Na₂BaSnBr₆ [R3, No. 146] by revM11 → theoretical Eg 8.60 eV
Hf₃SiO₈ [P-43m, No. 215], cell parameters taken from Hf₃GeO₈ by DFT-r2SCAN → theoretical Eg 4.72 eV
Tl₂SnZn₂Te₄ [C2/m, No. 12] by DFT-HSE06 → theoretical Eg 0.86 eV
LiMoOsIn [F-43m, No. 216] by PBEsol+DMFT → theoretical Eg 0.00 eV
Y3AsS2 [P-3m1], on the lattice of Sc3AsS2 by DFT-PBEsol → theoretical Eg 0.00 eV
Cd4ZnSeTe4 [I-4m2], -0.75% biaxial strain in the (001) plane by DFT (LDA) → theoretical Eg 0.65 eV
SrRu₂Si₂ [I4/mmm, No. 139] by HSE03 → theoretical Eg 0.00 eV
Sr₂CaAl₃ [P4/mmm, No. 123], cell parameters taken from Sr₂CaMg₃ by DFT-PBEsol → theoretical Eg 0.00 eV